Computed values

At the r2SCAN+rVV10 level, a Cl atom (in Cl5Si2; bonded to Si; Cl-Si 2.04 Å; one of 2 alike) of reacted Si2Cl6 (split into Cl5Si2 (on Hf and O) and Cl (on Hf)) on hydroxylated monoclinic HfO2(-111), with 2.3 terminal OH and 2.3 bridging OH per nm² (coverage 0.76 per nm²) (remark: other products may be lower) shows a height relative to the topmost heavy atom of the surface before adsorption of 1.7 Å.

According to r2SCAN+rVV10, a C atom (bonded to 3 F and C; C-F 1.34 to 1.35 Å, C-C 1.52 Å) of intact adsorbed hexafluoroacetylacetone (enol) on clean C54 TiSi2(001) surface (adsorption density 0.64 nm⁻²) (remark: the thin slab distorts; the surface is metastable, as it has a lower form) has a height relative to the topmost heavy atom of the surface before adsorption of 3.8 Å.

According to r2SCAN+rVV10, a Cl atom (bonded to Mo, and to Ir of the surface; Cl-Mo 2.57 Å, Cl-surface Ir 2.39 Å; one of 2 alike) of intact adsorbed MoCl5 on bare Ir(111) surface (adsorption density 0.98 nm⁻²) (remark: may be in another magnetic state) has a height relative to the topmost heavy atom of the surface before adsorption of 2.4 Å.

At the r2SCAN+rVV10 level, a C atom (in C12H31MoN4; bonded to N and 3 C; C-N 1.48 Å, C-C 1.52 to 1.53 Å) of the adsorbed product of the step O-H* + Mo(NtBu)2(NMe2)2 → O-Mo(NtBu)(NHtBu)(NMe2)2* on (101)-oriented α-cristobalite SiO2 with a single-silanol surface concentration of 4.9 × 10¹⁴ cm⁻² (adsorption density 0.61 nm⁻²) (remark: the product may have lower forms) shows a height relative to the topmost heavy atom of the surface before adsorption of 2.3 Å.

At the r2SCAN+rVV10 level, a Cl atom (bonded to Ti, and to Al of the surface; Cl-Ti 2.66 Å, Cl-surface Al 2.30 Å) of intact adsorbed TiCl4 on amorphous Al2O3 with a surface fluorine density of 7.2 nm⁻² (adsorption density 0.90 nm⁻²) (remark: one small patch, and a learned potential made the glass; the surface is metastable, as it has a lower form; partly dissociated, with a bond stretched by over 18%; a bond of the surface opens) shows a height relative to the topmost heavy atom of the surface before adsorption of -1.1 Å.

According to r2SCAN+rVV10, a C atom (bonded to O and W, and to 3 Mo of the surface; C-O 1.36 Å, C-W 2.46 Å, C-surface Mo 2.03 to 2.30 Å; one of 2 alike) of intact adsorbed W(CO)6 on bare Mo(110) surface (adsorption density 0.89 nm⁻²) (remark: partly dissociated, with a bond stretched by over 18%) has a height relative to the topmost heavy atom of the surface before adsorption of 1.4 Å.

According to r2SCAN+rVV10, a C atom (bonded to N and 2 C; C-N 1.35 Å, C-C 1.41 to 1.43 Å) of intact adsorbed benzotriazole on bare RuAl(110) (coverage 1.00 per nm²) has a height relative to the topmost heavy atom of the surface before adsorption of 2.5 Å.

At the r2SCAN+rVV10 level, an O atom (in C5O5W; bonded to C, and to Co of the surface; O-C 1.21 Å, O-surface Co 2.15 Å) of reacted W(CO)6 (split into C5O5W (on Co) and CO (on Co)) on bare Co(0001) surface (adsorption density 1.19 nm⁻²) (remark: other products may be lower) shows a height relative to the topmost heavy atom of the surface before adsorption of 2.1 Å.

At the r2SCAN+rVV10 level, an F atom (bonded to W; F-W 1.86 Å) of intact adsorbed WF6 on bare Ru(0001) surface (adsorption density 0.99 nm⁻²) shows a height relative to the topmost heavy atom of the surface before adsorption of 2.9 Å.

At the r2SCAN+rVV10 level, an O atom (bonded to C, and to Si of the surface; O-C 1.36 Å, O-surface Si 1.71 Å) of intact adsorbed Mo(CO)6 on bare NiSi(010), in the setting Pnma, whose b is the shortest axis (coverage 0.89 per nm²) (remark: the thin slab distorts; the surface is metastable, as it has a lower form; at best metastable, as a reacted form is lower; a bond of the surface opens) shows a height relative to the topmost heavy atom of the surface before adsorption of 1.5 Å.

According to r2SCAN+rVV10, an F atom (in C4HF5; bonded to C; F-C 1.39 Å; one of 3 alike) of reacted hexafluorobutadiene (split into C4HF5 (with H from the slab, on N) and F (with no bond to the surface)) on AlN(0001), with NH2 on three in four of the top Al atoms and NH3 on the rest (coverage 1.00 per nm²) (remark: the slab has an unscreened polarization field; other products may be lower) has a height relative to the topmost heavy atom of the surface before adsorption of 2.0 Å.

At the r2SCAN+rVV10 level, an N atom (in C11H24HfN3; bonded to 2 C and Hf; N-C 1.44 to 1.45 Å, N-Hf 2.04 Å) of reacted HfCp(NMe2)3 (turned into C11H24HfN3 (with H from the slab, on O)) on hydroxylated monoclinic ZrO2(-111) surface (4.5 bridging OH/nm²) (adsorption density 0.75 nm⁻²) (remark: other products may be lower) shows a height relative to the topmost heavy atom of the surface before adsorption of 3.1 Å.

According to r2SCAN+rVV10, an O atom (bonded to C, and to Si of the surface; O-C 1.28 Å, O-surface Si 1.82 Å) of intact adsorbed W(CO)6 on bare CoSi2(111), ending in a Si-Co-Si trilayer (coverage 0.91 per nm²) (remark: partly dissociated, with a bond stretched by over 18%; at best metastable, as a reacted form is lower) has a height relative to the topmost heavy atom of the surface before adsorption of 1.7 Å.

At the r2SCAN+rVV10 level, a Cl atom (in Cl2MoO; bonded to Mo; Cl-Mo 2.32 Å) of reacted MoOCl4 (split into Cl2MoO (on Si) and 2 × Cl (on Si)) on bare Si(100), with buckled dimers (p(2×2)) (coverage 0.85 per nm²) (remark: other products may be lower) shows a height relative to the topmost heavy atom of the surface before adsorption of 1.9 Å.

At the r2SCAN+rVV10 level, an O atom (bonded to C, and to Ti of the surface; O-C 1.24 Å, O-surface Ti 2.10 Å) of intact adsorbed W(CO)6 on bare, unpassivated (100) TiN (adsorption density 0.86 nm⁻²) shows a height relative to the topmost heavy atom of the surface before adsorption of 2.0 Å.

At the r2SCAN+rVV10 level, a Cl atom (bonded to Ta; Cl-Ta 2.32 Å) of intact adsorbed TaCl5 on clean amorphous InGaZnO4 surface (adsorption density 0.86 nm⁻²) (remark: one small patch, and a learned potential made the glass; partly dissociated, with a bond stretched by over 18%; a bond of the surface opens) shows a height relative to the topmost heavy atom of the surface before adsorption of 3.2 Å.

According to r2SCAN+rVV10, a Cl atom (in Cl4H5HfN3Ta; bonded to Ta; Cl-Ta 2.40 Å) of the adsorbed product of the step Hf-N-H* + TaCl5 → Hf-N-TaCl4* + HCl (earlier: HfCl4 binds at N-H and loses Cl as HCl, then NH3 replaces the grafted group's Cl with NH2, releasing HCl (three times)) on (0001) surface of β-Si3N4 with NH2 and NH coverages of 6.0 and 6.0 nm⁻² (adsorption density 0.67 nm⁻²) (remark: the product may have lower forms) has a height relative to the topmost heavy atom of the surface before adsorption of 5.4 Å.

According to r2SCAN+rVV10, a C atom (bonded to O and 2 C, and to Cu of the surface; C-O 1.31 Å, C-C 1.40 to 1.53 Å, C-surface Cu 2.36 Å) of intact adsorbed hexafluoroacetylacetone (enol) on bare Cu(111) surface (adsorption density 1.14 nm⁻²) has a height relative to the topmost heavy atom of the surface before adsorption of 2.3 Å.

According to r2SCAN+rVV10, an F atom (in F5Mo; bonded to Mo, and to Rh of the surface; F-Mo 1.94 Å, F-surface Rh 2.27 Å; one of 2 alike) of the adsorbed product of the step MoF6 → MoF5* + F* on bare Rh(111) surface (adsorption density 1.01 nm⁻²) (remark: the product may have lower forms) has a height relative to the topmost heavy atom of the surface before adsorption of 2.3 Å.